At the r2SCAN level, LaPdCuAl in R3m, No. 160 shows a magnitude of the Pd quadrupole coupling constant of 214 MHz, a highest Pd NQR frequency of 64.3 MHz, a V_zz at the Cu nucleus of 6.95 ×10²¹ V/m², a copper electric field gradient (EFG) asymmetry parameter of 0.00, a magnitude of the Cu quadrupole coupling constant of 36.9 MHz and a highest Cu NQR frequency of 18.5 MHz. At the r2SCAN level, La3NiAl in P4_2/mnm, No. 136 shows a magnitude of the Al quadrupole coupling constant of 2.71 MHz and a highest Al NQR frequency of 0.812 MHz. At the r2SCAN+rVV10 level, Ba2ZnScSe5 in Cmc2_1, No. 36 shows a magnitude of the Sc quadrupole coupling constant of 7.60 MHz and a highest Sc NQR frequency of 1.49 MHz. At the r2SCAN+rVV10 level, SrGe2I6 in C2/m, No. 12 shows a magnitude of the Ge quadrupole coupling constant of 3.71 MHz and a highest Ge NQR frequency of 0.608 MHz.